COH(ads) → OH(ads) + C(ads) on Ru(0001) by rev-vdW-DF2 (remark: this method missed its lab check) => intrinsic activation energy of the surface step, from the adsorbed reactant 1.15 eV
CHCHC* → C$_2$H$_2$* + C* on the Al-terminated θ-CuAl$_2$ (001) surface by harmonic transition-state theory on rev-vdW-DF2 (remark: this method missed its lab check on barriers) => decadic logarithm of the forward rate coefficient in s⁻¹ at 200 °C 1.2, decadic logarithm of the forward rate coefficient in s⁻¹ at 300 °C 3.2, decadic logarithm of the forward rate coefficient in s⁻¹ at 400 °C 4.6, log10 of the site-normalized backward rate constant in s⁻¹ at unit coverages, 300 °C 7.3
a-InGaZnO$_4$ model prepared by cooling at 270 K/ps, Zn atom (bonded to 3 O; to 4 O without the defect; 2.35 Å from the defect) at an O vacancy holding one H (charge +1; as H on metal; the missing O was bonded to 2 In, 1 Ga and 1 Zn; nearest metals Ga at 1.8 Å, In at 2.2 Å, In at 2.3 Å, Zn at 2.4 Å and In at 3.6 Å) by HSE06 on r2SCAN geometries (remark: such values missed their lab check; a learned potential made the glass) => C_Q(⁶⁷Zn) 47.6 MHz
OsLu$_3$ [Pnma], r2SCAN-relaxed structure, c < a < b by r2SCAN + SOC + Boltzmann transport with a constant relaxation time (remark: the same calculation in r2SCAN missed its lab check on Hall coefficients for a constant mean free path) => initial slope dρ_H/dB of the ordinary Hall resistivity for B ∥ a at 295 K (negative if electron-like) -3.70 ×10⁻¹⁰ m³/C, low-field ordinary Hall constant at 295 K for a field applied along the b direction (positive if hole-like) -15.8 ×10⁻¹⁰ m³/C, ordinary Hall resistivity per unit field ρ$_H$/B at 295 K for weak B along c (negative for electron-like conduction) -3.12 ×10⁻¹⁰ m³/C, 295 K ordinary Hall coeff. (low field, avg. over directions, − for electrons, + for holes) -7.54 ×10⁻¹⁰ m³/C
InAuLa [P$\bar{6}$2m], r2SCAN-optimized geometry by r2SCAN + SOC + Boltzmann transport with a constant mean free path (remark: the same calculation in r2SCAN missed its lab check; so anisotropic that a polycrystal's value can lie far from the mean) => initial slope dρ_H/dB of the ordinary Hall resistivity for B ∥ a at 295 K (negative if electron-like) 3.88 ×10⁻¹⁰ m³/C, ordinary Hall resistivity per unit field ρ$_H$/B at 295 K for weak B along c (negative for electron-like conduction) 14.7 ×10⁻¹⁰ m³/C, 295 K ordinary Hall coeff. (low field, avg. over directions, − for electrons, + for holes) 7.47 ×10⁻¹⁰ m³/C
ZnS [F$\bar{4}$3m], (111) coherent twin boundary, rotation-type twin, boundary-to-boundary separation 34 Å by TASK on r2SCAN geometries (remark: not checked against measurements; a shift away from the gap comes only from the repetition) => theoretical BGN -0.008 eV, valence band maximum relative to that of the perfect crystal 0.002 eV, conduction-band-edge shift with respect to the defect-free crystal, ΔE$_{CBM}$ 0.010 eV
methyl-terminated amorphous SiO$_2$ with residual OH (2.8 Si-CH$_3$ and 1.4 OH per nm²), a model of SiOCH, reaction O-[C3H9Si]* + MoCl5 → O-MoCl4* + [C3H9Si]Cl at a full inhibitor layer of (dimethylamino)trimethylsilane (bound by SiMe3(NMe2) + H* → SiC3H9* + C2H7N; 0.7 per nm²), slab cell with a surface area of 1.45 nm² by r2SCAN+rVV10 (remark: one patch of a glass that a learned potential made; the slab may have a lower form) => TS bond length of the reacting Si–Cl pair 2.48 angstrom, TS bond length of the reacting Mo–O pair 2.16 angstrom, TS bond length of the reacting Si–O pair 2.37 angstrom, TS bond length of the reacting Mo–Cl pair 2.38 angstrom
decomposition of adsorbed SiH$_3$N(C(CH$_3$)(NCH$_3$))(CH$_3$) to adsorbed SiH$_2$N(C(CH$_3$)(NCH$_3$))(CH$_3$) and adsorbed H over the Ru/Si-terminated (110) surface of RuSi in the CsCl structure by RPBE//rev-vdW-DF2 (remark: it probably has a faster way to split; no saddle was found on the path) => barrier along the proposed path, relative to the adsorbed reactant 0.64 eV, E$_{max}$ of the proposed path vs. gas-phase reactant -0.11 eV
paratellurite (TeO$_2$), interstitial lithium atom, chemical potentials referenced to the elemental phases by r2SCAN with HSE06 band edges (remark: a lower state may be missing; not checked against measurements) => formation energy for E$_F$ in the middle of the band gap -2.09 eV, energetically most favorable charge state, Fermi level halfway between VBM and CBM 1 e
the D022 Al3Ti(112) / 7.3 O atoms per nm² / D022 Al3Ti(112) junction, listed from the bottom up, close-packed rows parallel, the two leads aligned by PBEsol + Landauer transport (remark: the same calculation in r2SCAN missed its lab check on sharp joins of pure metals; an idealized interface; its magnetic state is unsure; a lower structure may exist) => AR_↑ 3.45 fΩ m², spin-down specific resistance 3.45 fΩ m²
Si–H bond-breaking reaction of the model silicon cluster SiH(SiH$_3$)$_2$-H with OH⁻ in water, 3 additional explicit water molecules, 1 M etchant, associative mechanism by ωB97M-V/SMD//B3LYP-D4 (remark: this method missed its lab check; the change with temperature is unreliable) => ΔG‡ at 80 °C (maximum rise in G from the reactants or any prior minimum) 75.7 kJ mol⁻¹, common logarithm of the transition-state theory (TST) rate per bond per second in 1 molar etchant at 80 °C 1.7
one Ga atom on a free-standing 1H-TaS$_2$ monolayer with a top-bottom S vacancy pair at the closest possible separation by RPBE on rev-vdW-DF2 geometries (remark: not checked against measurements) => penetration barrier through the sheet from the landing site 1.55 eV
F_O defect in a-In-Ga-Zn-O with a cation ratio of In:Ga:Zn = 1:1:2, O site, originally CN = 4 with r(O–Zn) = 1.97, 2.07 Å and r(O–In) = 2.13, 2.29 Å, E$_C$ − E$_F$ = 0, w.r.t. ½F$_2$ and ½O$_2$ by HSE06 (remark: a learned potential made the glass; not checked against measurements; one site in one model; the ion has left its site, so it's more like an interstitial near a neutral vacancy; includes a lasting rearrangement of the glass) => ΔE$_f$ (charge -1) 0.71 eV
substrate-free 1L 2H-MoSe$_2$ with one Ru adatom by HSE06 (remark: the same atoms are lower as another defect; not checked against measurements) => binding energy of the free neutral atom to the sheet (positive if bound) 1.60 eV
gas-phase dissociative electron attachment e⁻ + Hf(MeCp)(NMe2)2 → Hf(NMe2)2 + MeCp⁻ by PBE0-D3(BJ)//ωB97X-D3(BJ) (remark: not checked against measurements) => thermodynamic energy threshold E$_{thr}$ at 0 K 2.63 eV
gaseous TaH2F2, name: difluorodihydridotantalum by ωB97M-V//ωB97X-D3(BJ) (remark: a ground state's spin is unsure) => energy of the relaxed anion relative to the anion at the neutral geometry -0.38 eV